- Ca4H12Rh3 in Im-3m, #229, O atom occupying a H lattice site (1-fold site), 1 in 24: HSE06 density of electronic states g(E) within roughly 0.4 eV on either side of the Fermi level 0.076 states/eV per atom
- Ni3Sn in P63/mmc, Co substituting for Sn, 1 in 6: PBEsol density of electronic states g(E) within roughly 0.4 eV on either side of the Fermi level 1.042 states/eV per atom, spin polarisation near the Fermi level -19.95 %, net μ_spin per cell 3.616 Bohr magnetons, largest on-site spin moment 1.924 Bohr magnetons
- GaSi2Ta5 in Fmmm, #69: r2SCAN+SOC density of electronic states g(E) within roughly 0.4 eV on either side of the Fermi level 0.231 states/eV per atom
- CCoMgY2 in P4/mmm, #123: AM05 density of electronic states g(E) within roughly 0.4 eV on either side of the Fermi level 0.625 states/eV per atom
- ordered Ba0.75Sr0.25Au in Im-3m, #229, neutral N interstitial defect, 32-atom cell: PBEsol density of electronic states g(E) within roughly 0.4 eV on either side of the Fermi level 0.623 states/eV per atom
- As2W in C2/m, #12: SG4 density of electronic states g(E) within roughly 0.4 eV on either side of the Fermi level 0.395 states/eV per atom
- CoNiW in C2, #5: BEEF-vdW density of electronic states g(E) within roughly 0.4 eV on either side of the Fermi level 0.945 states/eV per atom
- Au3CuMg in C2/c, #15, Pb atom occupying a Mg lattice site, 1 in 6: HSE06 density of electronic states g(E) within roughly 0.4 eV on either side of the Fermi level 0.236 states/eV per atom
- Pt2Cu3Al4 in P2/m: HISS density of electronic states g(E) within roughly 0.4 eV on either side of the Fermi level 0.271 states/eV per atom
- MoSiV2 in Ama2, #40: SCAN+rVV10 density of electronic states g(E) within roughly 0.4 eV on either side of the Fermi level 0.771 states/eV per atom
- P2Pt2SrY in P-3m1, #164, neutral B interstitial defect, 24-atom cell: r2SCAN+SOC density of electronic states g(E) within roughly 0.4 eV on either side of the Fermi level 0.327 states/eV per atom
- Ga4Pd3Pt in R3, #146, In atom occupying a Ga lattice site (next to 6 Ga, 6 Pd and 1 Pt), 1 in 16: HSE12s density of electronic states g(E) within roughly 0.4 eV on either side of the Fermi level 0.222 states/eV per atom